Compound  Space group  System  Functional  Remark  Result
amorphous oxide with a metal composition of In:Ga:Zn = 3:1:1  -  hydroxyl's O at interstitial H (charge +1)  r2SCAN ΔSCF  a learned potential made the glass; without the cell's charged background, about 0.2 eV higher per unit of positive charge; some sites aren't minima in HSE06; some sites include a lasting rearrangement of the glass  site-averaged O 1s CLS (32 sites, site BE minus mean O BE in the defect-free film) 1.52 eV; O 1s core-level binding energy shift relative to the O average in the defect-free film (minimum over 32 sites) 0.62 eV; shift in O 1s core-electron binding energy (ΔCEBE) from the O average of the film without defects, maximum of 32 sites 2.04 eV; O 1s core-level binding energy shift relative to the O average in the defect-free film, averaged over the 5 sites bonded to 2 In and 1 Zn 1.54 eV; O 1s ⟨ΔEb⟩ over the 13 sites with bonds to 3 In (zero at the mean O binding energy of the film without defects) 1.61 eV
amorphous oxide with a metal composition of In:Ga:Zn = 2:1:3  -  O atom (bonded to 1 In, 1 Ga and 1 Zn; to 2 In, 1 Ga and 1 Zn without the defect; 2.51 Å from the defect) at an O vacancy (charge +2; the missing O was bonded to 1 Ga and 3 Zn; nearest metals Zn at 2.2 Å, Ga at 2.2 Å, Zn at 2.2 Å, Zn at 2.6 Å and Ga at 3.2 Å)  HSE06 on r2SCAN geometries  such values missed their lab check; a learned potential made the glass; includes a lasting rearrangement of the glass  ¹⁷O quadrupolar coupling constant C_Q -3.22 MHz
[Co(C10H12N2O8)]- in aqueous media  -  octahedral, singlet, ligand bound by 2 amine N and 4 carboxyl O; ligand, in any protonation state: ethylenediaminetetraacetate  ωB97M-V/SMD//B3LYP-D4 with no outer waters  -  E_HOMO -10.208 eV; LUMO level (possibly a diffuse orbital) 0.334 eV; gas-to-solution transfer energy (continuum solvent model) -351.2 kJ mol⁻¹; μ about the COM 21.99 D
monoclinic HfO2 (-111) surface after fluorination (18.3 × 10¹⁴ F atoms/cm²)  -  surface F atom (bonded to Hf; 0.5 Å below the adsorbate-free surface's top heavy atom) beside intact adsorbed XeF2, coverage 0.76 per nm²  r2SCAN ΔSCF on r2SCAN+rVV10 geometries  its lab check passed, but had no case like this; the surface is metastable, as it has a lower form; a bond of the surface opens  F 1s binding energy (referenced to the vacuum level of the adsorbate-free surface, calibrated to one measured line) 691.15 eV
TiSi2  Cmcm  He trapped at a vacancy of Si, the lowest of the inequivalent Si sites, He next to 6 Ti and 6 Si  r2SCAN  not checked against measurements  binding energy of interstitial helium to the vacancy excluding ZPE (positive for attraction) 2.37 eV; E_bind(He_i–vacancy) incl. ZPE (attraction positive) 2.43 eV
gaseous BCl3(OH2)  -  name: aquatrichloroboron  binary-encounter-Bethe (BEB) theory on G0W0 levels//ωB97X-D3(BJ)  not checked against measurements  Maxwellian-averaged ionization rate coefficient at an electron temperature of 2 eV 2.8e-16 m³/s; Maxwellian-averaged ionization rate coefficient at an electron temperature of 3 eV 2.7e-15 m³/s; Maxwellian-averaged ionization rate coefficient at an electron temperature of 5 eV 1.9e-14 m³/s; Maxwellian-averaged ionization rate coefficient at an electron temperature of 10 eV 1e-13 m³/s
one Ag atom dissolved in the fluorosilicate dielectric (SiOF) with 7% F  -  mean over cells' lowest sites  r2SCAN  not checked against measurements; the glass is a bond-switching model  E(0/+) - E_VBM 4.19 eV; E(-/0) - E_VBM 5.33 eV
α-Al2O3  R-3c  Ge on Al's site next to Y on Al's site, in its lowest form at each charge  HSE06  not checked against measurements  ΔV_rel (q = -1, EF = EV) 24.5 Å3; relaxation volume for q = -1, EF at the CBM 16.3 Å3; sensitivity of the defect formation energy to biaxial tensile strain in the (001) plane, charge state -1, electron chemical potential at the VBM -909 meV/%; dE_f/dε for uniaxial stress ∥ [100] (ε > 0 in tension, q = -1, EF = E_VBM, min. over orientations) -331 meV/%; strain coefficient of the formation energy (tension positive) for uniaxial loading along [100] with free lateral relaxation, most positive over orientations, charge -1, Fermi level at EV -306 meV/%
Pd2Si  P-62m  Fe2P-type structure, in shear on (11-20) along [0001], other stresses relaxed  r2SCAN  -  relative volume change at 14% shear strain 1.6 %; relative volume change at 15.1% shear strain 1.9 %; relative volume change at 15.8% shear strain 2.0 %; relative volume change at 16.2% shear strain 2.2 %; relative volume change at 16.6% shear strain 2.5 %; relative volume change at 17.5% shear strain 2.7 %
SiH3CH3(ads) → CH3(ads) + SiH3(ads) on NbSi2(10-12) (Si termination, F precoverage 16.3 nm⁻²)  -  1.53 nm² cell  RPBE//rev-vdW-DF2  not checked against measurements; the surface itself rearranges; it may split as it lands; the layer rearranges into a higher form than its reference, and a lower one may exist; the layer has a lower arrangement that the search missed; may include a further rebuilding of the surface  ΔE of reaction with adsorbates at infinite separation 1.61 eV
alpha-AlF3  R-3c  Bi on Al's site  r2SCAN  -  Bi site-projected magnetic moment inside the PAW augmentation sphere, defect charge -1 0.54 Bohr magnetons
amorphous oxide with a metal composition of In:Ga:Zn = 2:3:1  -  O atom (bonded to 1 Ga and 2 Zn; 2.84 Å from the defect) at an O vacancy holding two H (charge 0; as two H on metals; the missing O was bonded to 1 In and 2 Ga; nearest metals In at 1.9 Å, Ga at 2.0 Å, Ga at 2.5 Å, Ga at 3.2 Å and Ga at 3.6 Å)  r2SCAN  not checked against measurements; a learned potential made the glass; includes a lasting rearrangement of the glass; with the core hole its sign may differ  O 1s binding energy shift in the initial-state approximation, relative to the O mean in the pristine film -0.69 eV; initial-state chemical shift of the O 1s XPS binding energy from the same atom's defect-free value 0.13 eV
cobalt aluminide (CoAl)  Pm-3m  oxygen atoms inserted at random interstitial positions, 11.8 per 100 lattice sites, begun with parallel moments  PBEsol  the interstitials may not be on their most stable site; not fully relaxed  rms displacement u_rms of atoms from their lattice sites 0.22 Å; maximum principal strain across cells, referenced to the volume-matched perfect crystal, with an uncertainty of up to 2 percentage points 0.9 %; average number of Al neighbors per interstitial atom 2.5; average number of Co neighbors per interstitial atom 2.1
aqueous oxidation of the Si-Si bond of SiH(OH)-SiH2 in the ring SiH(OH)(SiH2)5 (a cluster model of amorphous silicon) by peracetic acid  -  3 further explicit waters, etchant at 1 mol/L, multistep oxidation  LC-ωPBE-D3(BJ)/SMD//B3LYP-D4  this method missed its lab check  ΔG(separated reactants → reactant complex) at 25 °C 16.1 kJ mol⁻¹; Gibbs free energy of the intermediate (adduct) relative to the separated reactants at 25 °C 66.5 kJ mol⁻¹; relative Gibbs energy of TS2 at 25 °C (forming Si–O, breaking Si–Si and O–O, separated reactants = 0) 94.0 kJ mol⁻¹; ΔG of the product complex vs. separated reactants (25 °C) -495.6 kJ mol⁻¹
C-type Dy2O3  -  Ru on Dy's site, on the 8a site with 6 O neighbours at a mean 2.28 Å  DD-RSH-CAM  less sure for a partly filled d or f shell; a charge may not be stable; the host's gap may be too wide  E(3-/2-) - E_VBM 6.45 eV; E_CBM - E(3-/2-) 0.28 eV
HfO2:Ba (Pca2₁, 6.25% cation-site substitution, 3.12% of O sites vacant for charge balance)  -  (111) film at 0% biaxial strain, one quasi-random Hf30Ba2O62 cell, uniform polarization reversal with oxygen crossing the cation planes, through Pbcm  r2SCAN+rVV10  not checked against measurements  activation barrier for ferroelectric switching 138.2 meV per formula unit; total energy change on polarization reversal with the dopant configuration frozen 0.0 meV per formula unit; Ps along c (ΔP/2) 61.2 μC cm⁻²; spontaneous polarization in the film thickness direction 35.5 μC cm⁻²
PtSSe(Se-Pt-S)/ZrS2 in AbC BcA stacking, PtSSe on top and its atoms listed from the bottom  -  sites lettered from the bottom, anions in capitals, strained to a common lattice  rev-vdW-DF2  not checked against measurements; sensitive to the choice of valence shells  ΔE relative to AbC AbC stacking 25.70 meV per unit cell; interlayer distance between facing atomic planes 3.067 Å
antipolar orthorhombic Pbca Hf0.5Zr0.5O2 with cation fractions of 12.5% scandium and 6.25% tungsten  -  stress-free, one quasi-random Hf13Zr13Sc4W2O64 cell  HSE06 on r2SCAN+rVV10 geometries  not checked against measurements  highest occupied level relative to that of the polar Pca2_1 phase, aligned at the anions -0.10 eV; CBM relative to the polar Pca21 phase's CBM, anion-aligned -0.12 eV
GeSe2 with an amorphous structure  -  reaction Ge-Se + H2S → Ge-SH + H-Se of one molecule with one Ge-Se bond, at one 2.39 Å bond picked as typical, with the attacked Ge bonded to 4 Se, and the leaving Se to 2 Ge at an angle of 80° to the bond  transition-state theory on r2SCAN+rVV10  not checked against measurements; a learned potential made the glass; no tunnelling or back reaction  log10 of the frequency factor in s⁻¹ at 900 °C, zero-point term included 12.6
α-cristobalite SiO2(101) with 4.9 single silanols per nm²  -  reaction O-Ni(dmap)* + H2O → O-Ni(OH)* + Hdmap (co-reactant's ligand exchange; following O-H* + Ni(dmap)2 → O-Ni(dmap)* + Hdmap; the grafted Ni is bonded to one O of the surface; dmap = 1-dimethylamino-2-propoxo), 1.63 nm² cell  transition-state theory on rev-vdW-DF2//r2SCAN+rVV10  r2SCAN+rVV10 missed its lab check on barriers; a higher saddle may lie on the way; its electronic state is in doubt; the products lie above the transition state; the reference surface isn't in its lowest form; the reference surface relaxed to a lower form  log10 r (r in s⁻¹ per free site), from the gas phase at 1 Torr and 100 °C 2.5; log10 r (r in s⁻¹ per free site), from the gas phase at 1 Torr and 200 °C 2.3; log10 r (r in s⁻¹ per free site), from the gas phase at 1 Torr and 300 °C 2.2; log10 r (r in s⁻¹ per free site), from the gas phase at 1 Torr and 400 °C 2.2
zinc-blende GaAs  F-43m  N on As's site next to Sn on Ga's site, charge 0, spin 1/2, about C3v symmetry, nucleus: Ga with 4 As at 2.45 to 2.46 Å, 6.47 Å from the atom with the most spin, mean of 3 alike  DD-PBE0 on HSE06 geometries  a mean over unlike nuclei or directions; the isotropic part lacks core polarization  ⁶⁹Ga isotropic hyperfine coupling 82.6 MHz; b(⁶⁹Ga) (axial hf term, A∥ = a + 2b) 4.02 MHz
antipolar orthorhombic Pbca HfO2 with cation fractions of 9.38% gallium and 9.38% vanadium  -  stress-free, one quasi-random Hf26Ga3V3O64 cell  r2SCAN+rVV10  -  ECN of O 3.2; mean bond length at O sites 2.078 Å
GeS2 with an amorphous structure  -  reaction Ge-S + NH3 → Ge-NH2 + H-S of one molecule with one Ge-S bond, at one 2.42 Å bond picked for a low product, with the attacked Ge bonded to 2 S, and the leaving S to 2 Ge at an angle of 89° to the bond  PBE0-D3(BJ) on r2SCAN+rVV10 geometries  barely checked against measurements; a learned potential made the glass; probably about 0.2 eV too low, to judge by coupled cluster on molecules; the highest of 2 saddles  activation energy Ea from the lowest-energy pre-reaction state at the bond 0.86 eV
gaseous Si(CH3)3(OCH2CH3)  -  -  ωB97X-D3(BJ)  -  total dipole moment 1.04 D
4H-SiC(11-20) with an overlayer of SiO2  -  C atom (bonded to 3 Si at 1.77 to 1.79 Å; 2.2 Å from the defect's centre; 0.7 Å into the 4H-SiC from the interface) at a Si vacancy with added 2 H (charge -2; 2.2 Å into the 4H-SiC from the interface) in a stack  HSE06 ΔSCF  atoms' shifts narrowly missed their lab check; one small model of the interface  C 1s core-level shift (CLS) referenced to the same atom in the defect-free cell -2.78 eV
glassy Ga2O3  -  O atom (neighbours Ga at 1.78 Å (which has 4 O), Ga at 1.83 Å (5 O)), defect-free, quenched sample 7, 1 eV broadening, energy scale calibrated to ZnO's measured peak  r2SCAN with half a core hole  not checked against measurements; a learned potential made the glass  σ_peak (O K-edge absorption, 1st of 3 peaks) 1.14 Mb; maximum cross-section σ_max of O K-edge absorption peak 2 of 3 1.11 Mb; O K-edge NEXAFS cross section at the 3rd of 3 maxima 0.82 Mb
bixbyite indium(III) oxide  Ia-3  Vac_{In}–F_{O}, on the In site with 6 O neighbours at a mean 2.19 Å, net spin 2 μB at charge +2 and 1 μB at charge +1  DD-r2SCAN  the same atoms are lower as another defect; such values missed their lab check  full width at half maximum of the emission band at 0 K for electron capture at charge +2 0.49 eV
gaseous AlMe3(py)  -  name: trimethyl(pyridine)aluminium  G0W0@ωB97X-D3(BJ)//ωB97X-D3(BJ)  -  ionisation energy of occupied level 1, counted from the highest, degenerate levels grouped 9.0 eV
Ta(CO)2/ε-TaN(10-11) (N-terminated surface)  -  -  rev-vdW-DF2  -  net QTAIM charge on the adsorbate -1.14 e; work function shift on adsorption at 1 adsorbate per 1.12 nm² 0.11 eV; highest harmonic wavenumber of the adsorbate 1167 cm⁻¹
β-Si3N4(0001) with 6.0 F and 6.0 NH per nm²  -  etch step (*N)SiF3 + Cl(g) → *N• + SiClF3(g) (Cl• breaking the last Si-N back bond, from the Si side; once the site has reacted with 2 HF), 1.50 nm² cell  transition-state theory on HSE06-D3(BJ)//r2SCAN+rVV10  this method missed its lab check on barriers; semilocal DFT tends to lower or remove radicals' barriers  log10(k/s⁻¹) from the adsorbed state at 25 °C 0.3; log10(k/s⁻¹) from the adsorbed state at 250 °C 5.5; log10(k/s⁻¹) from the adsorbed state at 600 °C 8.2
reaction Ir(C2H4)2(Cp)* → Ir(cyclo[CCHCHCHCH])(C2H4)2* + H* on Ir(211) precovered with 7.7 O per nm²  -  1.82 nm² cell  harmonic transition-state theory on optB88-vdW//rev-vdW-DF2  the same calculation in rev-vdW-DF2 missed its lab check on clean surfaces' barriers; may be too fast, as any rise to the separated fragments isn't counted  log10 kf(200 °C) in s⁻¹ 4.1; log10 kf(300 °C) in s⁻¹ 5.6; log10 kf(400 °C) in s⁻¹ 6.6
glassy InGaZnO4  -  Zn atom (bonded to 4 O; 2.92 Å from the defect) at an O vacancy with one H 2.1 Å away (charge -1; as H on metal; the missing O was bonded to 1 Ga and 2 Zn; the metals nearest to the vacant site are Zn at 1.4 Å, Ga at 1.6 Å, Zn at 2.8 Å, Zn at 3.4 Å and Zn at 3.6 Å)  r2SCAN  such values missed their lab check; a learned potential made the glass; metals trap two of the electrons, and in HSE06 such forms are almost never as stable as charge +1; the sign means little, as η is near 1  ⁶⁷Zn NMR quadrupolar coupling parameter C_Q 24.2 MHz; quadrupole asymmetry parameter η 0.93